First-principles data

Q: What does ωB97M-V//ωB97X-D3(BJ) give for gaseous GeH3(hmds) (name: (bis(trimethylsilyl)amino)germane) (remark: the ion is at best metastable)?
A: The Ge(4p) character of the attached electron's orbital at the anion's equilibrium geometry is 40 %, the Ge(4s) character of the attached electron's orbital at the anion's equilibrium geometry is 16 %, the H(1s) character of the attached electron's orbital at the anion's equilibrium geometry is 16 %, the N(2p) character of the attached electron's orbital at the anion's equilibrium geometry is 15 % and the excess-electron orbital RMS radius (optimised anion) is 2.2 angstrom.